Simulation summary

Mn3 Sb4 W1 (space group No. 10)
functional: SCAN
magnetic moment: 1.17 μB/atom

Br2 Co1, sheet, biaxial strain ε∥ = +3%
functional: hybrid DFT (HSE06)
magnetic moment: 1.00 μB/atom

Mn1 Te2 Zr6 (space group No. 189), (101̄0) in-plane biaxial strain of +3%
functional: DFT (r2SCAN)
magnetic moment: 0.28 μB/atom

Ge1 Mn1 S2 (space group No. 12), (001) in-plane biaxial strain of -0.5%
functional: DFT (r2SCAN)
magnetic moment: 0.00 μB/atom

FePtNi6 (space group P4/mmm), +2.25% shear strain between [100] and [001]
functional: DFT-PBE
magnetic moment: 0.88 μB/atom

L12 MnNi₃ (space group No. 221)
functional: DFT (r2SCAN)
magnetic moment: 1.38 μB/atom
measured: saturation moment per atom 1.02 μB (Cu3Au type (L1_2))

Li1 Mn1 O4 P1 (space group No. 62)
functional: PW91
magnetic moment: 0.71 μB/atom

Al1 Cu1 Ni1 (space group No. 216), cell parameters taken from PtCuAl
functional: DFT (r2SCAN)
magnetic moment: 0.00 μB/atom

Al2 Co1 Cu1 (space group No. 160)
functional: DFT-PBEsol
magnetic moment: 0.23 μB/atom

β-FeB, uniaxial strain ∥ [010]: +2.25%, transverse dimensions constant
functional: DFT-PBE
magnetic moment: 0.59 μB/atom
measured: unstrained FeB (FeB type, Pnma): saturation moment per atom 0.56 μB (bulk magnetic measurements)

Al4 Ni15 Sn1 (space group No. 123)
functional: DFT-PBE
magnetic moment: 0.15 μB/atom

beta-MnO2 (space group P42/mnm), -1% biaxial strain in the (100) plane
functional: DFT-PBEsol
magnetic moment: 0.00 μB/atom

CsCrCl3 (space group P63/mmc), on the lattice of CsCuCl3
functional: hybrid DFT (HSE06)
magnetic moment: 0.80 μB/atom

Cr1 N6 Nb1 Ti4 (space group No. 164)
functional: DFT (LDA)
magnetic moment: 0.16 μB/atom

HfVCSi (space group R3m), at 5 GPa
functional: DFT-PBEsol
magnetic moment: 0.09 μB/atom

RuIrCo (space group Imm2), -2.4% uniaxial strain along [001]
functional: DFT-PBE
magnetic moment: 0.27 μB/atom

rhombohedral CrBr₃, ε_[11̄00] = -0.5%, uniaxial
functional: rev-vdW-DF2
magnetic moment: 0.75 μB/atom
measured: unstrained CrBr3 (BiI3 type, R-3): saturation moment per atom 0.75 μB (saturation magnetization, easy axis c)

Ba2 Fe1 Ni1 O6 (space group No. 123)
functional: DFT-PBE
magnetic moment: 0.52 μB/atom

Cr1 N1 (space group No. 139)
functional: DFT (LDA)
magnetic moment: 0.00 μB/atom

Ge2MoCrTe6, sheet, +0.5% uniaxial strain in its plane, at right angles to a shortest lattice vector
functional: DFT-PBE
magnetic moment: 0.60 μB/atom

Cr2AlAs (space group P21), +1.5% biaxial strain in the (100) plane
functional: DFT-PBEsol
magnetic moment: 0.26 μB/atom

As1 Mn1 Na1 (space group No. 129), (110) in-plane biaxial strain of -2.4%
functional: DFT-PBEsol
magnetic moment: 0.00 μB/atom

Fe2 P1 Tl1 (space group No. 62)
functional: DFT-PBE
magnetic moment: 1.01 μB/atom

CoFe (space group Cmmm), +1% uniaxial strain along [001]
functional: SCAN
magnetic moment: 2.33 μB/atom
measured: unstrained CoFe (Pm-3m): saturation moment per atom 2.42 μB (ordered alloy)

Cd2 Cu1 O4 Zn1 (space group No. 156)
functional: DFT-PBEsol
magnetic moment: 0.07 μB/atom

Mo1 Se1 Te3 V1 (space group No. 156), cell parameters taken from WMoSeTe₃
functional: DFT (LDA)
magnetic moment: 0.11 μB/atom

Nb1 Re1 S4 (space group No. 187)
functional: PBE+D3(BJ)
magnetic moment: 0.04 μB/atom

Mg1 Mn3 O12 V4 (space group No. 204)
functional: DFT-PBE
magnetic moment: 0.95 μB/atom

Sr2RuSnO6 (space group I4/m), at 5 GPa
functional: optB88-vdW
magnetic moment: 0.20 μB/atom

Al1 Bi2 O6 Ru1 (space group No. 225), under an applied pressure of 6 GPa
functional: DFT-PBE
remark: doubtful
magnetic moment: 0.03 μB/atom

Co2 Ge2 Pd1 Ru1 (space group No. 187), under an applied pressure of 5 GPa
functional: DFT-PBE
magnetic moment: 0.31 μB/atom

F6 In1 Na1 Ni1 (space group No. 150)
functional: DFT (r2SCAN)
magnetic moment: 0.22 μB/atom